Computed values

At the r2SCAN meta-GGA level, TaNiAu2 in P4mm, No. 99 shows an interband ε2 (3 eV) of 15 and an interband ε2 (5 eV) of 7.6. At the r2SCAN meta-GGA level, NaCdIn2 in Cmcm, No. 63 shows an interband ε2 (3 eV) of 12 and an interband ε2 (5 eV) of 2.0. At the r2SCAN meta-GGA level, Sc5Pt4Ge6 in Immm, No. 71 shows an interband ε2 (0.5 eV) of 33, an interband ε2 (0.75 eV) of 24, an interband ε2 (1 eV) of 20, an interband ε2 (1.25 eV) of 18, an interband ε2 (1.5 eV) of 19 and an interband ε2 (2 eV) of 20. According to r2SCAN meta-GGA, Sc4Ag2ZnIn in R-3m, No. 166 has an interband ε2 (0.5 eV) of 24, an interband ε2 (0.75 eV) of 8.4, an interband ε2 (1 eV) of 10, an interband ε2 (1.25 eV) of 15, an interband ε2 (1.5 eV) of 13 and an interband ε2 (2 eV) of 12. According to r2SCAN meta-GGA, EuFe2As2 in I4/mmm, No. 139 has an interband ε2 (3 eV) of 9.8 and an interband ε2 (5 eV) of 9.2. According to r2SCAN meta-GGA, CaAuZn3 in Cmcm, No. 63 has an interband ε2 (0.5 eV) of 102, an interband ε2 (0.75 eV) of 47, an interband ε2 (1 eV) of 36, an interband ε2 (1.25 eV) of 20, an interband ε2 (1.5 eV) of 18 and an interband ε2 (2 eV) of 13. At the r2SCAN meta-GGA level, TbRuSi in Pnma shows an interband ε2 (0.5 eV) of 39, an interband ε2 (0.75 eV) of 31, an interband ε2 (1 eV) of 25, an interband ε2 (1.25 eV) of 22, an interband ε2 (1.5 eV) of 20 and an interband ε2 (2 eV) of 19. According to r2SCAN meta-GGA, Sc4As3Se in Cmmm, No. 65 has an interband ε2 (0.5 eV) of 2.1, an interband ε2 (0.75 eV) of 1.0, an interband ε2 (1 eV) of 2.9, an interband ε2 (1.25 eV) of 5.9, an interband ε2 (1.5 eV) of 7.5 and an interband ε2 (2 eV) of 8.7.